DFT results

AlMnSi (space group I4mm, tetragonal)
functional: optPBE-vdW
remark: doubtful
hole mass (harmonic mean over directions): 1.128 m_e

S2TeZn3 (space group Cmc21, orthorhombic)
functional: DFT (LDA)
hole mass (harmonic mean over directions): 0.431 m_e

NiO8Pt3 (space group R-3m, rhombohedral), atomically thin sheet, 2-layer slab
functional: DFT (PBEsol)
hole mass (harmonic mean over directions): 4.870 m_e

NbO8Sc2V (space group Amm2, orthorhombic)
functional: GAM
remark: doubtful
hole mass (harmonic mean over directions): 5.587 m_e